First-principles data

## gaseous ZrCl2(OPh), name: dichloro(phenoxo)zirconium
ωB97M-V//ωB97X-D3(BJ) results
remark: not checked against measurements
adiabatic ionization energy: 7.18 eV

## wurtzite Al0.83Sc0.17N with Gd on 8.33% of the cation sites, stress-free, one quasi-random Al36Sc8Gd4N48 cell, single domain
r2SCAN+rVV10 results
remark: this method missed its lab check
piezo coefficient d33: 13.3 pm/V
piezo coefficient d31: -5.2 pm/V
piezo coefficient d15: -3.4 pm/V
substrate-clamped piezoelectric response d33,f along c: 8.21 pm/V

## N at an asymmetric GB (misorientation angle 70°, planes (10 -6 -4 1)/(8 -6 -2 -9)) in Ru (hcp), lowest-lying configuration found, 3.97 solute atoms nm⁻²
r2SCAN results
remark: the solute changed the boundary's structure; a lower structure may exist
minimum N–Ru separation: 1.92 angstrom
avg. Bader charge (N solutes): -1.01 e
mean atomic volume of the N solutes from Voronoi tessellation: 11.3 Å^3

## OH-terminated amorphous Ta<sub>2</sub>O<sub>5</sub> (4.7 OH nm⁻²), reaction O-H* + MoO2Cl2 → O-MoO2Cl* + HCl at a full inhibitor layer of (dimethylamino)trimethylsilane (bound by SiMe3(NMe2) + H* → SiC3H9* + C2H7N; 3.9 per nm²), less one molecule per cell,, supercell area 1.27 nm², p<sub>gas</sub> = 10 Pa
transition-state theory on rev-vdW-DF2//r2SCAN+rVV10 results
remark: not checked against measurements; one patch of a glass that a learned potential made; the slab has a lower form; with estimated vibrations
log10 of the net turnover frequency in s⁻¹ at 250 °C, neglecting competing reactions: -2.5
log10 of the net turnover frequency in s⁻¹ at 400 °C, neglecting competing reactions: -2.1
log10 of the net turnover frequency in s⁻¹ at 550 °C, neglecting competing reactions: -1.7

## non-crystalline In–Ga–Zn oxide with [In]:[Ga]:[Zn] = 4:1:1, H on metal at an O vacancy holding one H (charge -1; with two electrons trapped on metals)
r2SCAN results
remark: such values missed their lab check, which had only other elements; a learned potential made the glass; most sites may ionize in a larger cell; some sites aren't minima in HSE06; some sites include a lasting rearrangement of the glass; most sites are probably less stable than at charge +1
site-averaged ²H NMR quadrupolar coupling magnitude C_Q (10 sites): 0.059 MHz
minimum magnitude of the ²H quadrupolar coupling constant C_Q over 10 sites: 0.027 MHz
²H quadrupole coupling e²qQ/h (C_Q), largest magnitude among 10 sites: 0.095 MHz
standard deviation (1σ) of the magnitude of the ²H quadrupolar coupling constant C_Q over 10 sites: 0.020 MHz

## polar o-phase (Pca21) Hf<sub>0.5</sub>Zr<sub>0.5</sub>O<sub>2</sub> (111) layer between two grounded Si-terminated CoSi<sub>2</sub> (111) contacts, 6 cation planes thick, ordered alloy, fluorite-type CoSi2 strained to fit the film, abrupt single-domain model, polarization counted from cubic fluorite, at the interface that the polarization points away from
r2SCAN+rVV10 results
remark: not checked against measurements
surface density of contacts between the film's Hf and the electrode's Co: 2.2 per nm²
shortest contact distance between film Hf and electrode Co atoms: 3.10 angstrom
average Hf(film)–Co(electrode) contact distance: 3.10 angstrom
surface density of contacts between the film's Zr and the electrode's Si: 8.8 per nm²
shortest contact distance between film Zr and electrode Si atoms: 3.14 angstrom
average Zr(film)–Si(electrode) contact distance: 3.28 angstrom

## alpha-Al2O3 (R-3c), interstitial H, charge -1, S6 symmetry, local vibrational mode: the highest of 2, an asymmetric Al-H-Al stretch
r2SCAN results
fractional contribution of the defect's hydrogen atom to the kinetic energy of the mode: 0.98
tilt of the defect H atom's oscillation direction away from the c-axis: 0 degrees

## amorphous TiO2 with 4.1 OH per nm², reaction O-H* + Mo(NtBu)2(NMe2)2 → O-Mo(NtBu)2(NMe2)* + HNMe2 (Mo(NtBu)2(NMe2)2 = bis(tert-butylimido)bis(dimethylamido)molybdenum), 1.46 nm² cell
HSE06-D3(BJ)//r2SCAN+rVV10 results
remark: r2SCAN+rVV10 missed its lab check on barriers; a lower path may exist; one patch of a glass that a learned potential made
E<sub>TS</sub> − E<sub>IS</sub>, with the adsorbed state as initial state (IS): 0.21 eV
TS energy relative to separated reactants: -1.61 eV